Within transition-state theory on optB88-vdW//r2SCAN+rVV10 (no better than guessing on published processes), the initial uptake of SiH3Cl with no inhibitor on bare Si(100), with buckled dimers (p(2×2)) versus amorphous HfO2 with 6.7 OH per nm² (precursor at 10 Pa) (remark: r2SCAN+rVV10 missed its lab check on sticking probabilities; first steps on ideal surfaces, not a film's selectivity; one patch of a glass that a learned potential made; the limits are for a further step that takes 1 s or no time; this approach missed its lab check on selectivity; uptake on HfO2 may be too low) is found to have a lower bound for the base-10 logarithm of the ratio of uptake rates on clean, unterminated Si versus HfO2 at 400 °C of -0.6, a lower bound for the base-10 logarithm of the ratio of uptake rates on clean, unterminated Si versus HfO2 at 500 °C of -0.5, a lower bound for the base-10 logarithm of the ratio of uptake rates on clean, unterminated Si versus HfO2 at 600 °C of -1.1, an upper bound on log₁₀[r_uptake(bare Si)/r_uptake(HfO2)] at T = 400 °C of 4.6, an upper bound on log₁₀[r_uptake(bare Si)/r_uptake(HfO2)] at T = 500 °C of 4.2 and an upper bound on log₁₀[r_uptake(bare Si)/r_uptake(HfO2)] at T = 600 °C of 3.0.